DFT results

At the RPBE level, Al on Ru(0001) in pseudomorphic registry (remark: the same calculation in r2SCAN+rVV10 missed its lab check on wetting) shows a formation energy per atom of monolayer 1 relative to the unstrained bulk metal (negative = wetting) of -0.85 eV, a layer 2 addition energy per atom, relative to the equilibrium bulk metal of -0.17 eV, a layer 3 addition energy per atom, relative to the equilibrium bulk metal of 0.15 eV, a change in surface free energy from the first ML at 0 K, with the metal chemical potential set to the bulk metal of -2.10 J/m^2, a first-layer binding energy per atom with respect to isolated gas-phase atoms (positive if bound) of 4.01 eV and an energy per atom to bury the first monolayer beneath the top substrate layer of 0.06 eV.